Within rev-vdW-DF2, MoOCl₄* + Zn* → MoOCl₃* + ZnCl* on Mo(110) predosed to 14.3 Zn per nm² (periodic surface cell of 1.12 square nanometres) (remark: the barrier may be too low, as DFT didn't follow the whole path; DFT didn't follow the whole path) is found to have a length of the breaking Mo-Cl bond in the transition state of 2.46 angstrom, a Cl-Zn separation at the saddle point for the nascent bond of 2.68 angstrom, a TS imaginary mode frequency with a frozen slab (absolute value) of 16 cm-1, a net atomic Bader charges summed over the adsorbate in the transition state of -1.01 e and a ZPVE correction to the forward barrier height of -0.02 eV.

Within rev-vdW-DF2, MoOCl₄* + H* → MoOCl₃* + HCl* on Si-terminated tetragonal MoSi₂(112) (remark: the surface itself rearranges; further bonds break past the saddle) is found to have a length of the breaking Mo-Cl bond in the transition state of 4.10 angstrom, a Cl-H separation at the saddle point for the nascent bond of 1.51 angstrom, a TS imaginary mode frequency with a frozen slab (absolute value) of 795 cm-1, a net atomic Bader charges summed over the adsorbate in the transition state of -1.12 e and a ZPVE correction to the forward barrier height of -0.12 eV.